Compound & Symmetry & Theory & Remark & Formation energy referenced to the Pm$\bar{3}$n phases of V$_{3}$Si and Cr$_{3}$Si [meV/atom] \\
\hline
rhombohedral Cr$_{3}$V$_{3}$Si$_{2}$ & R32 & SCAN & doubtful: it includes the strain energy of another functional's geometry & -57.26 \\